Calculated properties

r2SCAN gives Al incorporated on the Pb sublattice (Al_Pb) in cubic PbPdTi in No. 216 (sublattice concentration 1/8) a cell parameter a of 6.234 Å, an average of the 4 shortest interatomic distances from the doping site of 2.565 Å and a change in cell volume per atom of -1.607 %.
HSE06 gives a (111) slab of cubic Cl₆PdTl₂ in No. 225 (d_slab = 11.2 Å) an ionization potential of 7.84 eV.
r2SCAN predicts that a (110) slab of chalcopyrite CdSb₂Si (d_slab = 9.0 Å) has a surface energy σ of 0.51 J m⁻².
vdW-DF-C09 predicts that a neutral vacancy on the Si sublattice (V_Si) (site 4 of 10) in monoclinic ordered Ge₀.₅Si₆.₅C in No. 8 (32-atom simulation cell) (remark: doubtful: a label or description may not fit the structure that was computed) has an electronic density of states near the Fermi level (within about 0.4 eV) of 0.152 states/eV per atom.
LDA predicts that Os incorporated on the Fe sublattice (Os_Fe) in cubic Fe₄NbTi in No. 216 (sublattice concentration 1/16) has an electronic density of states near the Fermi level (within about 0.4 eV) of 1.445 states/eV per atom and a spin polarization P close to the Fermi level of -9.37 %.
LDA predicts that O incorporated on the F sublattice (O_F) (next to 1 Sn) in rhombohedral F₆PbRb₂Sn in No. 146 (sublattice concentration 1/24) (remark: doubtful: it includes the strain energy of another functional's geometry) has a substitutional energy of 2.09 eV.
PBEsol predicts that a (010) slab of monoclinic Ca₂FeO₆Re in No. 14 (d_slab = 5.5 Å) has a surface energy σ of 1.00 J m⁻².
HSE06 predicts that orthorhombic ordered Nb₂MoSi₁.₅Ge₀.₅ in No. 38 has a volume per atom of 15.4 Å³ per atom.
PBEsol predicts that a (010) slab of monoclinic ordered Mg₀.₅Cd₀.₂₅Hg₀.₂₅Se in No. 8 (d_slab = 10.7 Å) has a calculated band gap of 1.57 eV.
PBEsol predicts that Mg5AuZn2 in I4/mcm has a ΔHf of -0.21 eV/atom.
HSE06 gives Cr incorporated on the Ni sublattice (Cr_Ni) (site 1 of 3) in rhombohedral Mg₃Ni₅O₈ in No. 166 (sublattice concentration 1/10) (remark: not the ground state; doubtful: it includes the strain energy of another functional's geometry) a substitutional energy of 0.43 eV.
SevenNet-l3i5 (machine-learned potential) gives a neutral Pt interstitial in Mg3Y3PtCuAl in P3 (27-atom cell, from the pure elements) (remark: doubtful: it relaxed to a cell whose proportions differ from the given one's by over 8%) a defect formation energy of -1.21 eV.
r2SCAN predicts that a neutral vacancy on the Ir sublattice (V_Ir) in rhombohedral IrNi₃Y₂ in No. 166 (24-atom simulation cell) has a mean outward NN displacement Δr around the defect of 0.025 Å and a largest host-atom relaxation distance of 0.064 Å.
HSE06 gives As incorporated on the Sb sublattice (As_Sb) (site 3 of 4) in orthorhombic Al₂In₅Sb₇ in No. 44 (sublattice concentration 1/14) (remark: doubtful: it includes the strain energy of another functional's geometry) a substitutional energy of -0.24 eV.
r2SCAN gives cubic CoRhV₆ in No. 200 a calculated band gap of 0.00 eV.
PET-OMat-S (machine-learned potential) predicts that a (001) slab of monoclinic C₃Nb₂Ti₂ in No. 12 (d_slab = 5.3 Å) has a surface energy σ of 2.10 J m⁻².
MACE-MPA-0 (machine-learned potential) predicts that the (11-20) surface of MgYPt2Si2 in P-3m1 (10.5 Å film) has a surface energy σ of 1.24 J m⁻².
r2SCAN predicts that a (001) slab of orthorhombic Ir₅MgSc₆ in No. 71 (d_slab = 20.6 Å) has a surface energy σ of 1.87 J m⁻².
PBEsol gives a (100) slab of tetragonal IrNi₂Rh in No. 119 (d_slab = 5.4 Å) an electronic density of states near the Fermi level (within about 0.2 eV) of 1.845 states/eV per atom.
SCAN+rVV10 predicts that monoclinic LuO₂ in No. 12 (remark: doubtful) has a directional harmonic mean hole mass ⟨1/mh*⟩⁻¹ of 2.082 m₀.
LDA predicts that Ta incorporated on the Mg sublattice (Ta_Mg) in cubic MgO₂ (sublattice concentration 1/8) has a calculated energy gap between occupied and unoccupied states of 0.733 eV.
PET-MAD-S 1.6 (machine-learned potential) predicts that trigonal C₄NbSiTa₂ in No. 156 has a G_Hill of 94.43 GPa, an E_VRH of 246.5 GPa, an elastic stiffness c11 of 336.6 GPa, an elastic stiffness c12 of 131.5 GPa, an elastic stiffness c13 of 142.9 GPa and an elastic stiffness c33 of 395.8 GPa.
optB86b-vdW predicts that neutral interstitial F (Fᵢ) in trigonal MoNbSeTe₃ in No. 156 (24-atom simulation cell) has an electronic density of states near the Fermi level (within about 0.4 eV) of 0.533 states/eV per atom, a total magnetic moment per cell of 0.003 μB and a maximum atom-resolved spin moment of 0.001 μB.
LDA gives monoclinic AlGa₂P₃Si₃ in No. 8 (remark: doubtful: it includes the strain energy of another functional's geometry) an excess enthalpy over a mechanical mixture of R3m AlSiP and R3m GaSiP of 1.078 meV atom⁻¹.